{"compound": "bare Mo(110)", "system": "reaction MoO2Cl2 → MoOCl2* + O* at a full inhibitor layer of methanethiol (bound by MeSH → CH3S* + ½ H2; 7.8 per nm²), 1.54 nm² cell", "method": "optB88-vdW//r2SCAN+rVV10", "remark": "not checked against measurements", "final-state energy with products adsorbed, relative to reactants at infinite separation [eV]": -1.25}
{"compound": "zirconium disilicide (ZrSi₂)", "space_group": "Cmcm, orthorhombic", "system": "zirconium monovacancy (V_Zr)", "method": "r2SCAN meta-GGA", "remark": "not checked against measurements; a lower path may exist", "migration volume ΔV_m along [001] [Å^3]": 12.0, "harmonic TST attempt frequency (Vineyard) for hops along c [THz]": 110, "magnitude of the imaginary frequency at the saddle point along c [THz]": 3.9}
{"compound": "gas-phase reaction AgI → Ag + I", "method": "a collision-limit estimate on r2SCAN-D4//PBE0-D3(BJ)", "remark": "not checked against measurements", "maximum possible log10 k∞ at 200 °C, k∞ in s⁻¹": -11.4, "maximum possible log10 k∞ at 300 °C, k∞ in s⁻¹": -6.9, "maximum possible log10 k∞ at 400 °C, k∞ in s⁻¹": -3.8}
{"compound": "aqueous-phase [TiO(H₂PO₄)(H₂O)₄]+", "system": "octahedral, singlet, ligand bound by 1 phosphoryl O, protonated at phosphoryl O ×2; ligand, in any protonation state: phosphate", "method": "ωB97M-V/SMD//B3LYP-D4 with 12 explicit outer waters", "intrinsic atomic orbital charge summed over the explicit outer waters [e]": 0.57}
{"compound": "m-ZrO₂(1̄11) hydroxylated with 4.5 bridging OH nm⁻²", "system": "reaction C6H11O* + H2 → C6H12O + H* at a full inhibitor layer of 3-hexyne (bound by hexyne + H* → C6H11*; 3.0 per nm²), 10 Pa gas pressure, 1.33 nm² cell", "method": "transition-state theory on ωB97M-V//r2SCAN+rVV10", "remark": "r2SCAN+rVV10 missed its lab check on layers' densities and losses; a higher saddle may lie on the way", "log10(net TOF / s⁻¹) at 150 °C, without competing reactions": -18.7, "log10(net TOF / s⁻¹) at 250 °C, without competing reactions": -13.5, "log10(net TOF / s⁻¹) at 350 °C, without competing reactions": -10.1, "log10(net TOF / s⁻¹) at 450 °C, without competing reactions": -8.1}
{"compound": "a-InGaZnO (In:Ga:Zn = 1:1:2)", "system": "Zn atom (bonded to 4 O; 3.16 Å from the defect) at an O vacancy (charge +2; the missing O was bonded to 1 Ga and 2 Zn; nearest metals Zn at 1.9 Å, Zn at 2.1 Å, Ga at 2.6 Å, Ga at 3.1 Å and Zn at 3.2 Å)", "method": "HSE06 on r2SCAN geometries", "remark": "such values missed their lab check; a learned potential made the glass", "⁶⁷Zn quadrupole coupling constant (C_Q) [MHz]": -27.6}
{"compound": "elemental silicon (Si)", "space_group": "Fd3̄m, cubic", "system": "ordered alloy with Sn substituting for 1 of 32 Si atoms, charge-neutral Si₃₁Sn cell with I4̄3m symmetry, sheared on the (111) plane in the [112̄] direction, remaining stresses relaxed to zero", "method": "r2SCAN meta-GGA", "strain energy at 42% shear strain [meV/atom]": 365.0}
{"compound": "initially clean β-Si₃N₄(101̄0) with 2.3 N/nm² replaced by Cl (3 Cl per N)", "system": "in-plane supercell area: 1.32 nm2", "method": "r2SCAN+rVV10", "remark": "a rebuilt layer, which a real surface needn't reach; from a provisional projection", "arithmetic mean of the Cl-Si ICOHP over added Cl atoms bonded to 1 Si [eV]": -7.89, "mean ICOBI per Cl–Si bond, added Cl with 1 Si neighbors": 0.90}